When an O atom (bonded to 4 Zn; to 5 Zn without the defect; 1.88 Å from the defect) at interstitial H (charge -1; as a hydroxyl; nearest metals Zn at 2.5 Å, Zn at 2.6 Å, Zn at 2.7 Å, Zn at 2.8 Å and Zn at 2.9 Å) in amorphous oxide of Ga and Zn in the atomic ratio 1:5 is calculated with HSE06 on r2SCAN geometries (remark: such values missed their lab check; a learned potential made the glass; metals trap two of the electrons, and in HSE06 such forms are almost never as stable as charge +1; includes a lasting rearrangement of the glass), the ¹⁷O quadrupole coupling constant (C_Q) is 3.99 MHz.
We ran PBE0-D3(BJ)/SMD//B3LYP-D4 on the aqueous-phase HCl attack that cleaves the Sn–O bond of the Sn-silicate model cluster SnF3-OSi(OH)3 (explicit solvation by 3 extra waters, 1 molar etchant in preassociated form, bond from metal to entering group formed first) (remark: this method missed its lab check; the change with temperature is unreliable; the metal has fewer neighbors than in many solids, so may react far more easily than its film; the metal may hold too few waters; ωB97M-V's barriers on metals are below measured ones; forms with a further bridge, which can be much lower, were left out) and found that its base-10 logarithm of the per-bond Eyring rate in s⁻¹ at 80 °C and a pre-associated etchant concentration of 1 mol L⁻¹ is 4.9.
We ran DD-PBE0 on HSE06 geometries on a W-for-Hf substitution adjacent to a Ba-for-Hf substitution in monoclinic hafnium dioxide (P21/c, #14) (charge +1, spin 1/2, about C1 symmetry, nucleus: Hf with 8 O at 2.02 to 2.88 Å, 2.17 Å from the atom with the most spin) (remark: a lower, rearranged state exists; the isotropic part lacks core polarization) and found that its ¹⁷⁷Hf Fermi contact hyperfine interaction is -9.69 MHz and its axial part (A∥ − A_iso)/2 of the ¹⁷⁷Hf hyperfine tensor is -0.56 MHz.
When a Na-for-Cd substitution adjacent to an Ag-for-Cd substitution in cadmium(II) telluride (charge 0, Cs symmetry, local vibrational mode: the highest of 4 found about its light atoms) is calculated with DFT-r2SCAN (remark: may lie within the host's longitudinal optical band), the proportion of the vibrational mode's kinetic energy localised on the sodium of the defect is 0.31, the mode KE fraction on one Cd at 3.35 Å from defect Na (higher of 2 values) is 0.15, the lesser of the fractional contributions to the mode kinetic energy from the 2 Cd neighbours 3.35 Å away from the Na of the defect is 0.14, the mode KE fraction on one Te at 3.12 Å from defect Na (higher of 2 values) is 0.08, the lesser of the fractional contributions to the mode kinetic energy from the 2 Te neighbours 3.12 Å away from the Na of the defect is 0.07 and the squared amplitude of the normalized mass-weighted eigenvector on a Te atom close to the defect is 0.06.
We ran r2SCAN ΔSCF on the metal atom (of those within 4 Å) whose 1s level changes most at an O vacancy (charge +2) in amorphous indium gallium zinc oxide with an atomic ratio of In:Ga:Zn = 1:3:2 (remark: not checked against measurements; a learned potential made the glass; some sites include a lasting rearrangement of the glass) and found that its 1σ width of the Ga 2p core-level shift (CLS) distribution for the 14 sites where that species is Ga is 0.21 eV, its 1σ width of the In 3d core-level shift (CLS) distribution for the 6 sites where that species is In is 0.44 eV and its 1σ width of the Zn 2p core-level shift (CLS) distribution for the 13 sites where that species is Zn is 0.53 eV.
When an Ir-for-Zn substitution in zinc telluride is calculated with DD-RSH-CAM, the shortest Ir–Te bond length, q = +2 is 2.54 Å, the off-center distance of the Ir dopant, charge state +2 is 0.03 Å, the shortest Ir–Te bond length, q = +1 is 2.55 Å, the off-center distance of the Ir dopant, charge state +1 is 0.32 Å, the shortest Ir–Te bond length, q = 0 is 2.61 Å and the off-center distance of the Ir dopant, charge state 0 is 0.04 Å.
We ran rev-vdW-DF2 on the reaction Ni(CH2CHCH2)(Cp)* → Ni(CH2CHCH)(Cp)* + H* on Si-terminated NiSi2(111) precovered with 15.6 Ni per nm² (supercell area of 1.15 nm²) and found that its C-H separation at the saddle point for the dissociating bond is 1.72 Å, its absolute value of the transition-state imaginary frequency, frozen slab is 697 cm-1, its net Bader charge of the adsorbate at the transition state is -0.80 e and its ΔZPE‡ (forward) is -0.14 eV.
When the C-Cl pair (interstitial C and Cl on Mo's site) in Mo (Im-3m) (108-site supercell, 2.76 Å apart, sharing no host neighbours, C beside 5 Mo) is calculated with DFT-r2SCAN (remark: not checked against measurements; the interaction reaches far, so further shells and periodic images may matter), the binding energy (positive for attraction) is 0.347 eV.
We ran LAK with a full core hole on r2SCAN geometries on an O atom (neighbours Ga at 1.87 Å (which has 4 O), Ga at 1.88 Å (5 O), Zn at 1.96 Å (3 O)) in amorphous oxide of Ga and Zn in the atomic ratio 2:1 (defect-free, melt-quenched sample 4, broadened by 1 eV, energy scale aligned to the experimental peak of ZnO) (remark: not checked against measurements; a learned potential made the glass) and found that its oxygen K-edge photoabsorption cross section at peak 1 of 3 is 1.19 Mb, its oxygen K-edge photoabsorption cross section at peak 2 of 3 is 0.95 Mb and its σ_peak (O K-edge XAS, peak 3 of 3) is 0.34 Mb.
When CH3CHI(ads) on PhEt/Ru(0001) (PhEt coverage 1.3 nm⁻²) (1.59 nm² cell, PhEt: ethylbenzene) is calculated with RPBE//rev-vdW-DF2 (remark: the same calculation in rev-vdW-DF2 missed its lab check on clean surfaces; an adsorbed state may be short-lived), the ΔE_f (vs. CH4(g), HI(g), H2(g)) is 3.40 eV.
We ran r2SCAN+rVV10 on the etch step (*N)2SiF2 + HF(g) → (*N)SiF3 + *NH (HF breaking the Si-N back bond; once the site has reacted with 1 HF) on a-Si3N4 with 4.3 NH2/nm² and 4.3 NH/nm² (Si site with initial bond lengths Si-F 1.59, 1.60 Å and Si-N 1.72, 1.73 Å, breaking the 1.72 Å bond, 1.16 nm² cell) (remark: not checked against measurements; its edge-sharing tetrahedra may be unusually reactive; one patch of a glass that a learned potential made; one site of one small amorphous model; the surface is metastable, as it has a lower form) and found that its E(product) − E(separated reactants) is -1.07 eV.
When vacancy-assisted vanadium migration in tantalum disilicide (P6222, #180) (replacing tantalum, with a tantalum-site vacancy as its partner) is calculated with DFT-r2SCAN (remark: not checked against measurements; an upper bound; activation energies built on it missed their lab check), the 3D migration barrier is 5.73 eV and the peak energy of the highest impurity–vacancy exchange step, measured from the most strongly bound impurity–vacancy pair is 5.48 eV.